DFT results

Calculations on the (100) orthorhombic ordered Sn0.25Si0.75 surface in Pmma, No. 51 (6.0 Å film, hydrogen-capped) with LDA yield a surface energy γ relative to the bulk crystal and gas-phase H2 of -0.014 J/m^2.
Calculations on Cd2STe in P3m1 with GGA-PBE (remark: doubtful) yield a polycrystalline shear modulus in the Voigt-Reuss-Hill approximation of 13.46 GPa, a VRH-averaged elastic modulus E of 36.52 GPa, a second-order elastic constant C11 of 60.36 GPa, a second-order elastic constant C12 of 35.59 GPa, a second-order elastic constant C13 of 29.11 GPa and a second-order elastic constant C33 of 73.05 GPa.
With GGA-PBE, we obtain for the (11-20) trigonal Si2CGe surface in P3m1, No. 156 (6.8 Å film) an ionization energy of 4.44 eV.
With GGA-PBEsol, we obtain for a P_S center in tetragonal In2FeS4 in I4_1/amd, No. 141 (1 in 16) a density of electronic states g(E) within roughly 0.4 eV on either side of the Fermi level of 0.418 states/eV per atom, a spin polarisation of the electronic states near the Fermi level of -60.69 %, a net magnetic moment of the simulation cell (spin only) of 16.62 μB and a maximum local spin moment of 3.115 μB.